GGA-PBE gives zinc-blende SiGe (F-43m) (remark: doubtful: it includes the strain energy of another functional's geometry) an energy difference ΔE with respect to the Cm phase of -7.72 meV atom⁻¹.

Tersoff (force field) gives 6H-SiC an energy difference ΔE with respect to the Cm phase of -646.2 meV atom⁻¹.

r²SCAN predicts that orthorhombic perovskite CdSnO3 has an energy difference ΔE with respect to the Cm phase of -122.2 meV atom⁻¹.

GGA-PBEsol gives MgZnO2 (P3m1) an energy difference ΔE with respect to the Cm phase of -1.08 meV atom⁻¹.

SevenNet-0 (machine-learned potential) gives Si1 Sn1 (P6_3/mmc, hexagonal) (remark: doubtful: it relaxed to a cell whose proportions differ from the given one's by over 8%) an energy difference ΔE with respect to the Cm phase of 227.6 meV atom⁻¹.